Computed values

trigonal Ag$_{2}$CuSn (P3m1), at 5 GPa by DFT (PBE) → change in volume -5.577 %